Relaxed structures from a DFT study of atomic H adsorbed on Si-terminated PtSi(011) (axes b < a < c) precovered with 3.8 CH3 per nm²

They can include metastable forms and reference structures, such as a clean host or a free molecule. Learned potentials proposed many of the starting structures, and made any amorphous part.

A slab (C6H19Pt48Si48), relaxed in rev-vdW-DF2 with the first 48 atoms held:
121
Lattice="13.2958 0 0 -5.9615 11.8844 0 0 0 25" pbc="T T F"
Si 6.135 1.099 6
Si 12.101 1.52 6
Si 1.321 4.07 6
Si 7.286 4.491 6
Si -3.494 7.041 6
Si 2.472 7.462 6
Si 4.988 10.012 6
Si -2.342 10.433 6
Pt 3.877 0.831 6.859
Pt 8.06 2.352 6.859
Pt -0.938 3.802 6.859
Pt 3.245 5.323 6.859
Pt 7.544 6.773 6.859
Pt -1.569 8.294 6.859
Pt 2.729 9.744 6.859
Pt 6.912 11.265 6.859
Pt 10.164 0.376 7.21
Pt 1.167 1.826 7.21
Pt 5.35 3.347 7.21
Pt 9.648 4.797 7.21
Pt 0.535 6.318 7.21
Pt 4.834 7.768 7.21
Pt -4.279 9.289 7.21
Pt 0.019 10.739 7.21
Si 7.906 0.108 8.069
Si 10.422 2.658 8.069
Si 3.091 3.079 8.069
Si 5.607 5.629 8.069
Si -1.723 6.051 8.069
Si 0.793 8.601 8.069
Si 6.758 9.022 8.069
Si -4.021 11.572 8.069
Si 4.608 0.151 9.099
Si 7.124 2.701 9.099
Si -0.206 3.122 9.099
Si 2.31 5.672 9.099
Si 8.275 6.093 9.099
Si -2.505 8.643 9.099
Si 3.461 9.065 9.099
Si 5.977 11.615 9.099
Pt 0.567 0.984 9.958
Pt 4.866 2.433 9.958
Pt 9.049 3.955 9.958
Pt 0.051 5.405 9.958
Pt 4.234 6.926 9.958
Pt 8.533 8.376 9.958
Pt -0.58 9.897 9.958
Pt 3.719 11.347 9.958
Pt 6.939 0.469 10.261
Pt 11.184 1.956 10.267
Pt 2.123 3.444 10.265
Pt 6.361 4.932 10.255
Pt -2.688 6.415 10.269
Pt 1.553 7.899 10.265
Pt 5.793 9.385 10.265
Pt -3.26 10.87 10.271
Si 2.849 1.3 11.081
Si 8.941 1.64 11.071
Si -1.962 4.268 11.081
Si 4.12 4.615 11.114
Si 6.496 7.238 11.096
Si -0.688 7.585 11.084
Si 1.705 10.208 11.076
Si 7.793 10.554 11.078
Si -0.436 1.188 12.295
Si 5.505 1.608 12.282
Si 8.061 4.151 12.293
Si 0.71 4.591 12.305
Si 3.239 7.129 12.288
Si 9.185 7.557 12.299
Si -1.594 10.097 12.299
Si 4.366 10.525 12.3
Pt 5.713 3.914 13.014
Pt 0.883 6.898 13.049
Pt 0.387 11.296 13.044
Pt 10.512 0.951 13.059
Pt 7.822 1.862 13.146
Pt 1.542 2.392 13.064
Pt 10.028 5.353 13.07
Pt 5.21 8.335 13.094
Pt -3.938 9.865 13.066
Pt 3.556 0.397 13.162
Pt -1.249 3.366 13.157
Pt 3.012 4.854 13.216
Pt 7.232 6.326 13.155
Pt -1.802 7.81 13.169
Pt 2.418 9.305 13.151
Pt 6.676 10.785 13.158
Si 1.291 0.144 14.133
Si 3.81 2.702 14.123
Si 9.776 3.098 14.131
Si -1.004 5.666 14.131
Si 4.955 6.075 14.149
Si 7.47 8.637 14.127
Si 0.152 9.061 14.132
Si 2.646 11.605 14.099
H 2.886 11.424 15.571
C 0.921 0.346 15.979
C 4.215 2.488 15.953
C 9.389 3.263 15.968
C -0.662 5.431 15.98
C 7.78 8.362 15.967
C -0.201 9.304 15.969
H 5.091 1.833 16.064
H 8.457 3.83 16.105
H 8.703 7.78 16.109
H -1.15 9.846 16.095
H 13.18 0.055 16.204
H -0.529 4.366 16.219
H 1.06 1.395 16.277
H 0.256 5.966 16.263
H 9.267 2.264 16.415
H 4.442 3.47 16.395
H 6.936 7.809 16.406
H 0.61 9.896 16.422
H 3.366 2.038 16.49
H 10.205 3.79 16.485
H -0.271 8.337 16.486
H 7.885 9.327 16.484
H -1.506 5.827 16.566
H -4.355 11.598 16.565

A slab (C6H19Pt48Si48), relaxed in rev-vdW-DF2 with the first 48 atoms held:
121
Lattice="13.2958 0 0 -5.9615 11.8844 0 0 0 25" pbc="T T F"
Si 6.135 1.099 6
Si 12.101 1.52 6
Si 1.321 4.07 6
Si 7.286 4.491 6
Si -3.494 7.041 6
Si 2.472 7.462 6
Si 4.988 10.012 6
Si -2.342 10.433 6
Pt 3.877 0.831 6.859
Pt 8.06 2.352 6.859
Pt -0.938 3.802 6.859
Pt 3.245 5.323 6.859
Pt 7.544 6.773 6.859
Pt -1.569 8.294 6.859
Pt 2.729 9.744 6.859
Pt 6.912 11.265 6.859
Pt 10.164 0.376 7.21
Pt 1.167 1.826 7.21
Pt 5.35 3.347 7.21
Pt 9.648 4.797 7.21
Pt 0.535 6.318 7.21
Pt 4.834 7.768 7.21
Pt -4.279 9.289 7.21
Pt 0.019 10.739 7.21
Si 7.906 0.108 8.069
Si 10.422 2.658 8.069
Si 3.091 3.079 8.069
Si 5.607 5.629 8.069
Si -1.723 6.051 8.069
Si 0.793 8.601 8.069
Si 6.758 9.022 8.069
Si -4.021 11.572 8.069
Si 4.608 0.151 9.099
Si 7.124 2.701 9.099
Si -0.206 3.122 9.099
Si 2.31 5.672 9.099
Si 8.275 6.093 9.099
Si -2.505 8.643 9.099
Si 3.461 9.065 9.099
Si 5.977 11.615 9.099
Pt 0.567 0.984 9.958
Pt 4.866 2.433 9.958
Pt 9.049 3.955 9.958
Pt 0.051 5.405 9.958
Pt 4.234 6.926 9.958
Pt 8.533 8.376 9.958
Pt -0.58 9.897 9.958
Pt 3.719 11.347 9.958
Pt 6.936 0.474 10.265
Pt 11.182 1.956 10.269
Pt 2.123 3.446 10.266
Pt 6.363 4.928 10.265
Pt -2.685 6.411 10.257
Pt 1.55 7.901 10.268
Pt 5.789 9.388 10.264
Pt -3.263 10.872 10.265
Si 2.846 1.301 11.079
Si 8.938 1.645 11.078
Si -1.964 4.266 11.117
Si 4.121 4.615 11.076
Si 6.512 7.243 11.075
Si -0.684 7.565 11.098
Si 1.701 10.211 11.079
Si 7.788 10.559 11.08
Si -0.456 1.206 12.303
Si 5.496 1.621 12.295
Si 8.022 4.161 12.287
Si 0.681 4.605 12.288
Si 3.216 7.133 12.298
Si 9.156 7.576 12.295
Si -1.6 10.107 12.296
Si 4.356 10.539 12.297
Pt 1.529 2.394 13.047
Pt 9.992 5.373 13.024
Pt 10.501 0.965 13.066
Pt 5.678 3.929 13.056
Pt 2.993 4.846 13.149
Pt 0.88 6.905 13.099
Pt 5.199 8.333 13.058
Pt -3.947 9.877 13.061
Pt 0.379 11.305 13.052
Pt 3.544 0.401 13.159
Pt 7.811 1.878 13.156
Pt -1.251 3.383 13.218
Pt 7.207 6.341 13.152
Pt -1.82 7.813 13.163
Pt 2.413 9.313 13.162
Pt 6.665 10.791 13.158
Si 1.271 0.154 14.129
Si 3.789 2.705 14.128
Si 9.764 3.122 14.127
Si 4.938 6.086 14.129
Si 7.454 8.645 14.127
Si 0.142 9.068 14.129
Si 2.637 11.618 14.104
Si -1.026 5.664 14.155
H 2.894 11.421 15.571
C 0.88 0.379 15.964
C 4.152 2.451 15.966
C 9.4 3.332 15.964
C 4.555 6.298 15.968
C 7.825 8.386 15.962
C -0.214 9.256 15.97
H 0.258 1.277 16.094
H 4.713 1.517 16.114
H 8.422 3.817 16.101
H 3.955 7.209 16.111
H 8.44 7.482 16.096
H -1.171 9.778 16.12
H 4.756 3.283 16.354
H 10.18 3.955 16.428
H 3.984 5.442 16.354
H -0.268 8.265 16.444
H 8.381 9.245 16.365
H 0.589 9.843 16.443
H -5.632 11.399 16.361
H 1.812 0.504 16.536
H 9.382 2.348 16.456
H 3.21 2.397 16.532
H 5.49 6.393 16.54
H 6.887 8.269 16.526

A slab (C6H19Pt48Si48), relaxed in rev-vdW-DF2 with the first 48 atoms held:
121
Lattice="13.2958 0 0 -5.9615 11.8844 0 0 0 25" pbc="T T F"
Si 6.135 1.099 6
Si 12.101 1.52 6
Si 1.321 4.07 6
Si 7.286 4.491 6
Si -3.494 7.041 6
Si 2.472 7.462 6
Si 4.988 10.012 6
Si -2.342 10.433 6
Pt 3.877 0.831 6.859
Pt 8.06 2.352 6.859
Pt -0.938 3.802 6.859
Pt 3.245 5.323 6.859
Pt 7.544 6.773 6.859
Pt -1.569 8.294 6.859
Pt 2.729 9.744 6.859
Pt 6.912 11.265 6.859
Pt 10.164 0.376 7.21
Pt 1.167 1.826 7.21
Pt 5.35 3.347 7.21
Pt 9.648 4.797 7.21
Pt 0.535 6.318 7.21
Pt 4.834 7.768 7.21
Pt -4.279 9.289 7.21
Pt 0.019 10.739 7.21
Si 7.906 0.108 8.069
Si 10.422 2.658 8.069
Si 3.091 3.079 8.069
Si 5.607 5.629 8.069
Si -1.723 6.051 8.069
Si 0.793 8.601 8.069
Si 6.758 9.022 8.069
Si -4.021 11.572 8.069
Si 4.608 0.151 9.099
Si 7.124 2.701 9.099
Si -0.206 3.122 9.099
Si 2.31 5.672 9.099
Si 8.275 6.093 9.099
Si -2.505 8.643 9.099
Si 3.461 9.065 9.099
Si 5.977 11.615 9.099
Pt 0.567 0.984 9.958
Pt 4.866 2.433 9.958
Pt 9.049 3.955 9.958
Pt 0.051 5.405 9.958
Pt 4.234 6.926 9.958
Pt 8.533 8.376 9.958
Pt -0.58 9.897 9.958
Pt 3.719 11.347 9.958
Pt 6.944 0.468 10.259
Pt 11.181 1.96 10.271
Pt 2.121 3.447 10.266
Pt 6.366 4.93 10.265
Pt -2.691 6.414 10.271
Pt 1.554 7.898 10.26
Pt 5.79 9.388 10.266
Pt -3.267 10.871 10.263
Si 2.843 1.302 11.073
Si 8.947 1.624 11.095
Si -1.967 4.269 11.087
Si 4.121 4.616 11.081
Si 6.514 7.243 11.079
Si -0.691 7.586 11.079
Si 1.705 10.207 11.112
Si 7.787 10.558 11.077
Si -0.457 1.198 12.3
Si 5.482 1.637 12.292
Si 8.032 4.168 12.296
Si 0.684 4.596 12.295
Si 3.215 7.148 12.299
Si 9.164 7.562 12.3
Si -1.613 10.104 12.288
Si 4.351 10.549 12.286
Pt 0.876 6.907 13.048
Pt 5.199 8.337 13.046
Pt 0.359 11.318 13.02
Pt 10.505 0.965 13.103
Pt 1.526 2.393 13.061
Pt 5.681 3.936 13.06
Pt 10.012 5.362 13.072
Pt -3.954 9.872 13.055
Pt 3.535 0.402 13.151
Pt 7.801 1.868 13.151
Pt -1.258 3.38 13.175
Pt 2.996 4.849 13.159
Pt 7.213 6.343 13.16
Pt -1.819 7.815 13.159
Pt 2.422 9.328 13.213
Pt 6.66 10.792 13.15
Si 1.267 0.147 14.13
Si 3.784 2.707 14.127
Si 9.758 3.121 14.131
Si -1.017 5.685 14.136
Si 4.938 6.098 14.129
Si 7.454 8.649 14.128
Si 0.138 9.063 14.095
Si 2.632 11.607 14.148
H -0.139 9.227 15.559
C 0.889 0.35 15.97
C 4.158 2.442 15.961
C 9.315 3.266 15.959
C -0.605 5.5 15.968
C 4.542 6.331 15.961
C 7.811 8.403 15.97
H 0.238 1.226 16.112
H 4.723 1.508 16.099
H 8.364 3.808 16.07
H 0.287 4.866 16.086
H 3.827 7.16 16.072
H 8.255 7.411 16.142
H 8.52 9.165 16.324
H 9.205 2.26 16.393
H 4.764 3.272 16.351
H 4.094 5.424 16.39
H -0.392 6.492 16.395
H -5.589 11.35 16.368
H 1.822 0.502 16.533
H 3.221 2.381 16.535
H 10.098 3.809 16.507
H -1.44 5.047 16.52
H 5.459 6.574 16.519
H 6.878 8.483 16.547

A slab (C6H19Pt48Si48), relaxed in rev-vdW-DF2 with the first 48 atoms held:
121
Lattice="13.2958 0 0 -5.9615 11.8844 0 0 0 25" pbc="T T F"
Si 6.135 1.099 6
Si 12.101 1.52 6
Si 1.321 4.07 6
Si 7.286 4.491 6
Si -3.494 7.041 6
Si 2.472 7.462 6
Si 4.988 10.012 6
Si -2.342 10.433 6
Pt 3.877 0.831 6.859
Pt 8.06 2.352 6.859
Pt -0.938 3.802 6.859
Pt 3.245 5.323 6.859
Pt 7.544 6.773 6.859
Pt -1.569 8.294 6.859
Pt 2.729 9.744 6.859
Pt 6.912 11.265 6.859
Pt 10.164 0.376 7.21
Pt 1.167 1.826 7.21
Pt 5.35 3.347 7.21
Pt 9.648 4.797 7.21
Pt 0.535 6.318 7.21
Pt 4.834 7.768 7.21
Pt -4.279 9.289 7.21
Pt 0.019 10.739 7.21
Si 7.906 0.108 8.069
Si 10.422 2.658 8.069
Si 3.091 3.079 8.069
Si 5.607 5.629 8.069
Si -1.723 6.051 8.069
Si 0.793 8.601 8.069
Si 6.758 9.022 8.069
Si -4.021 11.572 8.069
Si 4.608 0.151 9.099
Si 7.124 2.701 9.099
Si -0.206 3.122 9.099
Si 2.31 5.672 9.099
Si 8.275 6.093 9.099
Si -2.505 8.643 9.099
Si 3.461 9.065 9.099
Si 5.977 11.615 9.099
Pt 0.567 0.984 9.958
Pt 4.866 2.433 9.958
Pt 9.049 3.955 9.958
Pt 0.051 5.405 9.958
Pt 4.234 6.926 9.958
Pt 8.533 8.376 9.958
Pt -0.58 9.897 9.958
Pt 3.719 11.347 9.958
Pt 6.937 0.473 10.265
Pt 11.174 1.96 10.254
Pt 2.125 3.443 10.267
Pt 6.369 4.928 10.27
Pt -2.689 6.415 10.267
Pt 1.554 7.899 10.27
Pt 5.794 9.382 10.265
Pt -3.259 10.869 10.261
Si 2.854 1.296 11.076
Si 8.934 1.644 11.115
Si -1.987 4.268 11.095
Si 4.127 4.614 11.081
Si 6.518 7.238 11.079
Si -0.689 7.583 11.079
Si 1.703 10.213 11.08
Si 7.794 10.554 11.074
Si -0.428 1.182 12.294
Si 5.525 1.621 12.304
Si 8.046 4.163 12.29
Si 0.696 4.589 12.295
Si 3.223 7.128 12.3
Si 9.175 7.555 12.297
Si -1.581 10.1 12.292
Si 4.36 10.521 12.286
Pt 10.523 0.943 13.017
Pt -3.93 9.862 13.047
Pt 1.544 2.385 13.061
Pt 5.692 3.926 13.057
Pt 10.016 5.367 13.1
Pt 0.875 6.897 13.063
Pt 5.206 8.325 13.057
Pt 0.397 11.304 13.063
Pt 3.571 0.395 13.151
Pt 7.824 1.886 13.217
Pt -1.257 3.358 13.155
Pt 3.006 4.837 13.16
Pt 7.229 6.341 13.158
Pt -1.808 7.815 13.16
Pt 2.41 9.31 13.161
Pt 6.675 10.773 13.155
Si 1.3 0.129 14.098
Si 3.802 2.691 14.131
Si 9.763 3.108 14.149
Si -1.014 5.668 14.127
Si 4.959 6.083 14.131
Si 7.47 8.641 14.133
Si 0.142 9.055 14.133
Si 2.658 11.616 14.123
H 1.02 0.268 15.568
C 4.129 2.424 15.969
C -0.687 5.387 15.963
C 4.591 6.283 15.98
C 7.825 8.443 15.974
C -0.222 9.258 15.981
C 3.045 11.404 15.957
H 5.05 1.837 16.099
H 0.207 4.76 16.091
H 8.701 7.794 16.118
H 3.91 10.736 16.081
H 3.65 5.781 16.248
H 4.498 7.35 16.229
H -0.312 10.325 16.229
H -1.163 8.759 16.254
H 9.245 0.5 16.397
H 3.289 1.877 16.423
H -1.548 4.876 16.419
H 8.034 9.429 16.416
H 4.251 3.389 16.483
H -0.523 6.348 16.473
H 6.963 7.995 16.49
H 2.182 10.973 16.485
H 5.412 5.845 16.569
H 0.6 8.82 16.569
